Calculated properties

Q: What does RPBE at r2SCAN's lattice give for a calcium atom occupying a gallium lattice site complexed with a lithium atom occupying a gallium lattice site in wurtzite GaN [P6_3mc, hexagonal] (defect charge -2, Cs point symmetry) (remark: the defect has a further local mode, which wasn't calculated; further local modes may be missing)?
A: The ⟨d(Li–N)⟩ over 4 N neighbors of the defect Li is 1.980 Å.